DFT results

formula  system  theory  remark  result
surface reaction HfH(NH)F_ads → HfH(NH)_ads + F_ads on HfN(100), Hf/N termination  -  harmonic transition-state theory on rev-vdW-DF2  this method missed its lab check on barriers  log10 of the forward rate coefficient in s⁻¹ at 200 °C -1.3; log10 of the forward rate coefficient in s⁻¹ at 300 °C 1.0; log10 of the forward rate coefficient in s⁻¹ at 400 °C 2.7; log10 of the reverse rate constant in s⁻¹ at 300 °C, per site at unit coverages 5.1
CH3CH(CH2)CH3 ligand loss from adsorbed Al(CH3CH(CH2)CH3)3, Al(CH3CH(CH2)CH3)3* → Al(CH3CH(CH2)CH3)2* + CH3CH(CH2)CH3*, on the Al-terminated Ni2Al3(10-11) surface  -  harmonic transition-state theory on RPBE//rev-vdW-DF2  the reactant is unbound in this method, so this means little  log10 of the forward rate coefficient in s⁻¹ at 200 °C 12.7; log10 of the forward rate coefficient in s⁻¹ at 300 °C 12.7; log10 of the forward rate coefficient in s⁻¹ at 400 °C 12.7
reaction Al(CH3CH(CH2)CH3)2(iPr-amd)* → Al(CH3CH(CH2)CH3)(iPr-amd)* + CH3CH(CH2)CH3* on Al/Cu-terminated θ-CuAl2(101)  iPr-amd: N,N'-diisopropylacetamidinate  harmonic transition-state theory on RPBE//rev-vdW-DF2  the reactant is unbound in this method, so this means little  log10 of the forward rate coefficient in s⁻¹ at 200 °C 7.3; log10 of the forward rate coefficient in s⁻¹ at 300 °C 8.2; log10 of the forward rate coefficient in s⁻¹ at 400 °C 8.8
the reaction SiH2Cl2* → SiHCl2* + H* on Co/Si-terminated CoSi(100) precovered with 3.4 CH2CHCH2 per nm²  1.17 nm² cell  harmonic transition-state theory on rev-vdW-DF2  this method missed its lab check on clean surfaces' barriers; the layer rearranges into a higher form than its reference, and a lower one may exist; an adsorbed state may be short-lived; it may split as it lands  log10 of the forward rate coefficient in s⁻¹ at 200 °C 11.5; log10 of the forward rate coefficient in s⁻¹ at 300 °C 11.8; log10 of the forward rate coefficient in s⁻¹ at 400 °C 12.1
surface reaction Si2H6_ads → SiH3SiH2_ads + H_ads on Ti5Si3(0001), Si/Ti termination  -  harmonic transition-state theory on optB88-vdW//rev-vdW-DF2  the same calculation in rev-vdW-DF2 missed its lab check on barriers; the program warned about an electronic state; the barrier may be too low, as DFT didn't follow the whole path; it probably has a faster way to split  log10 of the forward rate coefficient in s⁻¹ at 200 °C 10.2; log10 of the forward rate coefficient in s⁻¹ at 300 °C 10.7; log10 of the forward rate coefficient in s⁻¹ at 400 °C 11.0; log10 of the reverse rate constant in s⁻¹ at 300 °C, per site at unit coverages -0.3; log₁₀ of the surface reaction probability per collision from the gas phase at 300 °C 0.0
elementary step CH3OH* → CH3O* + H* on CO-covered Ir(111) with 7.8 preadsorbed CO per nm²  periodic surface cell of 1.03 square nanometres  harmonic transition-state theory on RPBE//rev-vdW-DF2  the layer rearranges into a higher form than its reference, and a lower one may exist; the reactant is unbound in this method, so this means little  log10 of the forward rate coefficient in s⁻¹ at 200 °C 5.1; log10 of the forward rate coefficient in s⁻¹ at 300 °C 6.4; log10 of the forward rate coefficient in s⁻¹ at 400 °C 7.4
CH3_ads → CH2_ads + H_ads on aluminum-terminated NiAl(100)  -  harmonic transition-state theory on rev-vdW-DF2  this method missed its lab check on barriers  log10 of the forward rate coefficient in s⁻¹ at 200 °C -0.3; log10 of the forward rate coefficient in s⁻¹ at 300 °C 1.8; log10 of the forward rate coefficient in s⁻¹ at 400 °C 3.3; log10 of the reverse rate constant in s⁻¹ at 300 °C, per site at unit coverages 0.3
cleavage reaction N2H4(a) → 2 NH2(a) on the CO-covered Mo(110) facet (7.1 CO per square nanometre)  periodic surface cell of 1.12 square nanometres  harmonic transition-state theory on r2SCAN+rVV10//rev-vdW-DF2  the same calculation in rev-vdW-DF2 missed its lab check on clean surfaces' barriers  log10 of the forward rate coefficient in s⁻¹ at 200 °C 4.9; log10 of the forward rate coefficient in s⁻¹ at 300 °C 6.4; log10 of the forward rate coefficient in s⁻¹ at 400 °C 7.5; log10 of the reverse rate constant in s⁻¹ at 300 °C, per site at unit coverages -14.0